diamond cubic Si in Fd3̄m, No. 227, complex of an Al substitutional and an Au substitutional, charge -1, spin 1/2, about Cs symmetry, nucleus: Si with 4 Si at 2.32 to 2.36 Å, 4.7 Å from the atom with the most spin, mean of 2 alike | r2SCAN on HSE06 geometries (remark: the isotropic part lacks core polarization) | ²⁹Si a_iso: -15.3 MHz | b(²⁹Si) (A∥ = a + 2b): -2.73 MHz